First-principles data

LAK on r2SCAN geometries run on low-density non-crystalline InGaZnO₄ (mass density 5.53 g/cm³), O atom (bonded to 1 Ga and 2 Zn at 1.79 to 1.99 Å), defect-free, quenched sample 3 (remark: such values missed their lab check; a learned potential made the glass) finished: C_Q (e²qQ/h) of ¹⁷O = 4.42 MHz
HSE06 on r2SCAN geometries run on amorphous In-Ga oxide (In:Ga = 1:5), O atom (neighbours Ga at 1.80 Å (which has 4 O), Ga at 1.80 Å (4 O); 2.68 Å from the defect) at an O vacancy holding one H (charge -1; as H on metal; the missing O was bonded to 3 Ga; nearest metals Ga at 1.6 Å, In at 1.8 Å, Ga at 2.1 Å, Ga at 3.1 Å and Ga at 3.4 Å) (remark: such values missed their lab check; a learned potential made the glass; metals trap two of the electrons, and in HSE06 such forms are almost never as stable as charge +1) finished: C_Q (e²qQ/h) of ¹⁷O = 5.44 MHz, quadrupolar asymmetry = 0.87
HSE06 on r2SCAN geometries run on amorphous indium gallium zinc oxide with an atomic ratio of In:Ga:Zn = 5:1:6, O atom (bonded to 2 In and 2 Zn; 3.75 Å from the defect) at an O vacancy holding one H (charge -1; as H on metal; the missing O was bonded to 2 In and 2 Zn; nearest metals In at 1.6 Å, In at 1.9 Å, In at 2.5 Å, Zn at 2.5 Å and Zn at 2.8 Å) (remark: such values missed their lab check; a learned potential made the glass; it may ionize in a larger cell; metals trap two of the electrons, and in HSE06 such forms are almost never as stable as charge +1; includes a lasting rearrangement of the glass) finished: C_Q (e²qQ/h) of ¹⁷O = 3.18 MHz
r2SCAN with semicore states run on amorphous indium gallium zinc oxide with an atomic ratio of In:Ga:Zn = 3:1:2, O atom (bonded to 2 In and 1 Zn at 1.92 to 2.13 Å), defect-free, quenched sample 2 (remark: such values missed their lab check; a learned potential made the glass; the sign means little, as η is near 1) finished: C_Q (e²qQ/h) of ¹⁷O = 5.38 MHz
HSE06 on r2SCAN geometries run on amorphous In-Ga-Zn oxide (In:Ga:Zn = 1:1:4), O atom (bonded to 1 Ga and 3 Zn; 3.85 Å from the defect) at interstitial H (charge +1; as a hydroxyl; nearest metals Zn at 2.5 Å, Zn at 2.5 Å, Zn at 2.6 Å, Zn at 2.7 Å and Ga at 3.2 Å) (remark: such values missed their lab check; a learned potential made the glass) finished: C_Q (e²qQ/h) of ¹⁷O = 2.53 MHz
LAK on r2SCAN geometries run on amorphous In-Ga-Zn oxide (In:Ga:Zn = 3:2:1), O atom (bonded to 1 In and 2 Ga; 3.74 Å from the defect) at interstitial H (charge +1; as a hydroxyl; nearest metals Ga at 2.4 Å, Zn at 2.5 Å, Ga at 3.1 Å, In at 3.2 Å and Zn at 3.7 Å) (remark: such values missed their lab check; a learned potential made the glass) finished: C_Q (e²qQ/h) of ¹⁷O = 4.95 MHz
r2SCAN with semicore states run on amorphous indium gallium zinc oxide with an atomic ratio of In:Ga:Zn = 2:1:1, O atom (bonded to 3 In at 2.03 to 2.12 Å), defect-free, quenched sample 6 (remark: such values missed their lab check; a learned potential made the glass) finished: C_Q (e²qQ/h) of ¹⁷O = 4.13 MHz
r2SCAN run on In₂O₃ in the amorphous phase, O atom (bonded to 3 In at 2.03 to 2.07 Å) (the lower in coupling of 2 such), defect-free, quenched sample 2 (remark: such values missed their lab check; a learned potential made the glass) finished: C_Q (e²qQ/h) of ¹⁷O = 4.73 MHz, quadrupolar asymmetry = 0.84
r2SCAN with semicore states run on non-crystalline In-Ga oxide of metal composition In:Ga = 3:1, O atom (bonded to 1 In and 2 Ga at 1.87 to 2.35 Å), defect-free, quenched sample 1 (remark: such values missed their lab check; a learned potential made the glass) finished: C_Q (e²qQ/h) of ¹⁷O = 4.59 MHz
LAK on r2SCAN geometries run on non-crystalline In-Zn oxide of metal composition In:Zn = 1:1, O atom (bonded to 2 In and 2 Zn; 2.69 Å from the defect) at an O vacancy (charge 0; the missing O was bonded to 4 In; nearest metals In at 1.7 Å, In at 2.2 Å, In at 2.3 Å, In at 2.6 Å and Zn at 3.1 Å) (remark: such values missed their lab check; a learned potential made the glass; includes a lasting rearrangement of the glass; the sign means little, as η is near 1) finished: C_Q (e²qQ/h) of ¹⁷O = -2.43 MHz
LAK on r2SCAN geometries run on amorphous indium gallium zinc oxide with an atomic ratio of In:Ga:Zn = 4:2:3, O atom (bonded to 3 In and 1 Ga; 3.17 Å from the defect) at an O vacancy holding one H (charge -1; as H on metal; the missing O was bonded to 2 In and 1 Ga; nearest metals In at 1.9 Å, In at 2.1 Å, Ga at 2.9 Å, In at 3.1 Å and Ga at 3.2 Å) (remark: such values missed their lab check; a learned potential made the glass; it may ionize in a larger cell; metals trap two of the electrons, and in HSE06 such forms are almost never as stable as charge +1; includes a lasting rearrangement of the glass; the sign means little, as η is near 1) finished: C_Q (e²qQ/h) of ¹⁷O = -3.88 MHz
r2SCAN run on amorphous In-Ga-Zn oxide (In:Ga:Zn = 1:1:2), O atom (bonded to 2 Ga and 1 Zn; 3.72 Å from the defect) (the lower in coupling of 2 such) at interstitial H (charge +1; as a hydroxyl; nearest metals Zn at 2.4 Å, Zn at 2.6 Å, Zn at 2.9 Å, In at 2.9 Å and In at 3.4 Å) (remark: such values missed their lab check; a learned potential made the glass) finished: C_Q (e²qQ/h) of ¹⁷O = 4.04 MHz, quadrupolar asymmetry = 0.27